First-principles data

Mg4La2IrRh (space group Amm2); r2SCAN; unit-cell parameter a 8.301 Å; b lattice parameter 4.305 Å; cell length c 10.28 Å
PuCoAl (space group P-62m); PBEsol (remark: doubtful); unit-cell parameter a 6.590 Å; cell length c 3.942 Å
Ba3FeO4 (space group R-3c); HSE06; unit-cell parameter a 7.876 Å; cell length c 16.78 Å
In7Te10 (space group R32), Al incorporated on the Te sublattice (site 3 of 5), sublattice concentration 1/20; r2SCAN; unit-cell parameter a 15.35 Å; cell length c 19.08 Å; average distance from the impurity site to the 2 nearest atoms 2.673 Å; ΔV/V (per-atom volumes) 0.498 %